Simulation summary

| formula | space group | system | theory | mean density of states in a window of roughly ±0.4 eV centred on E_F [states/eV per atom] |
|---|---|---|---|---|
| tetragonal V2RhGa | #139 | Zn-on-Ga substitution (Zn_Ga), on 1 of 8 sublattice sites | r2SCAN | 0.684 |